DFT results

formula & space group & functional & average volume per atom [Å3/atom] \\
\hline
Hf4PbSiAs6 & I-42m & rev-vdW-DF2 & 20.0 \\